Sc5SbSe4 (C2/m), spin-orbit: if heavy by Eliashberg theory (on r2SCAN's linear response, with PBEsol's spin-orbit correction) => r2SCAN superconducting coherence length in the clean limit, including any spin-orbit correction 113 nm, relative width of the superconducting gap distribution on the Fermi surface in r2SCAN, with any spin-orbit coupling correction 53 %, λ⟨ω²⟩ (r2SCAN, with any SOC correction) 178 meV²
Y3SbSe2 (P-3m1, trigonal), spin-orbit: if heavy by Eliashberg theory (on r2SCAN's linear response, with PBEsol's spin-orbit correction) => r2SCAN superconducting coherence length in the clean limit, including any spin-orbit correction 462 nm, λ⟨ω²⟩ (r2SCAN, with any SOC correction) 105 meV²
Sn2Te3 (P-3m1) by Eliashberg theory (on r2SCAN's linear response, with PBEsol's spin-orbit correction) => r2SCAN superconducting coherence length in the clean limit, including any spin-orbit correction 187 nm, λ⟨ω²⟩ (r2SCAN, with any SOC correction) 56 meV², logarithmic average phonon frequency ω_log in r2SCAN, including any spin-orbit correction 6.9 meV
hafnium zirconium nitride HfZrN2 (R-3m, rhombohedral) by Eliashberg theory (on r2SCAN's linear response, with PBEsol's spin-orbit correction) => r2SCAN superconducting coherence length in the clean limit, including any spin-orbit correction 52 nm, λ⟨ω²⟩ (r2SCAN, with any SOC correction) 1164 meV², logarithmic average phonon frequency ω_log in r2SCAN, including any spin-orbit correction 25.9 meV
calcium gold indium silicide Ca2Au3In4Si2 (Cmmm, orthorhombic) by Eliashberg theory (on r2SCAN's linear response, with PBEsol's spin-orbit correction) => r2SCAN superconducting coherence length in the clean limit, including any spin-orbit correction 666 nm, λ⟨ω²⟩ (r2SCAN, with any SOC correction) 158 meV², ωln 11.6 meV
BiSnTe3 (R3m) by Eliashberg theory (on r2SCAN's linear response, with PBEsol's spin-orbit correction) => r2SCAN superconducting coherence length in the clean limit, including any spin-orbit correction 85 nm, λ⟨ω²⟩ (r2SCAN, with any SOC correction) 53 meV², logarithmic average phonon frequency ω_log in r2SCAN, including any spin-orbit correction 6.1 meV
Ca2AuIn8 intermetallic (P4/mmm, tetragonal) by Eliashberg theory (on r2SCAN's linear response, with PBEsol's spin-orbit correction) => r2SCAN superconducting coherence length in the clean limit, including any spin-orbit correction 391 nm, λ⟨ω²⟩ (r2SCAN, with any SOC correction) 67 meV², logarithmic average phonon frequency ω_log in r2SCAN, including any spin-orbit correction 7.1 meV
bismuth indium selenide BiIn4Se3 (I4/mmm, tetragonal) by Eliashberg theory (on r2SCAN's linear response, with PBEsol's spin-orbit correction) => r2SCAN superconducting coherence length in the clean limit, including any spin-orbit correction 101 nm, λ⟨ω²⟩ (r2SCAN, with any SOC correction) 91 meV², logarithmic average phonon frequency ω_log in r2SCAN, including any spin-orbit correction 8.4 meV
Nb5Bi intermetallic (Cmmm, orthorhombic) by Eliashberg theory (on r2SCAN's linear response, with PBEsol's spin-orbit correction) => r2SCAN superconducting coherence length in the clean limit, including any spin-orbit correction 246 nm, λ⟨ω²⟩ (r2SCAN, with any SOC correction) 175 meV², logarithmic average phonon frequency ω_log in r2SCAN, including any spin-orbit correction 16.0 meV
Ge3Te4 (R-3m, rhombohedral) by Eliashberg theory (on r2SCAN's linear response, with PBEsol's spin-orbit correction) => r2SCAN superconducting coherence length in the clean limit, including any spin-orbit correction 59 nm, λ⟨ω²⟩ (r2SCAN, with any SOC correction) 99 meV², ωln 7.6 meV